DFT results

Q: What does DFT-PBEsol give for Fe2Co6NiSi3 in No. 139 (uniaxial [100] strain of +1%)?
A: The magnetization M is 1.0 μ_B/atom.

Q: What does DFT-PBEsol give for FeCo3PtNi3 in No. 115 (uniaxial [001] strain of +1.6%)?
A: The magnetization M is 1.2 μ_B/atom.

Task: estimate the DFT-r2SCAN result for Sr2RuNbO6 in I4/m (+0.75% biaxial strain in the (001) plane).
Answer: magnetization M 0.1 μ_B/atom

Task: estimate the DFT-PBEsol result for a sheet of PbMnCl2I2 (+2.4% biaxial strain in its plane).
Answer: magnetization M 0.8 μ_B/atom